First-principles data

Task: estimate the PBEsol result for BAlNSb (R3m) (at 4 GPa).
Answer: cell length a 2.785 Å, length of lattice vector c 23.36 Å, mass per unit volume 5.510 g/cm3, average nearest-neighbor distance 1.955 Å and mean distance between the boron site and the 3 closest atoms 1.641 Å

Q: What does r²SCAN give for CuAl$_{2}$ (I4/mmm) (+2.4% biaxial strain in the (001) plane, other dimensions held)?
A: The average nearest-neighbor distance is 2.636 Å, the smallest first-neighbour distance of aluminum is 2.636 Å and the longest Al–neighbour distance in the first coordination sphere is 2.954 Å.